First-principles data

formula	case	method	remark	BDE(0 K) [eV]
Bi(OH) + OH dissociation channel of the isolated Bi(OH)₂ molecule	-	CCSD(T)//ωB97X-D3(BJ)	not checked against measurements	2.71
vapor-phase elimination of atomic O from MoO₂Cl₂(AsH₃) to give MoOCl₂(AsH₃)	-	ωB97M-V//ωB97X-D3(BJ)	not checked against measurements; a ground state's spin is unsure	5.22
the gas-phase dissociation Hdmap → (CH3)2NCH2CHCH3 + OH	parent molecule: 1-dimethylamino-2-propanol	B2GP-PLYP-D3(BJ)//ωB97X-D3(BJ)	not checked against measurements	4.03
gas-phase dissociation AlMe2(NMe3) → AlMe2 + NMe3	-	B2GP-PLYP-D3(BJ)//ωB97X-D3(BJ)	not checked against measurements	1.01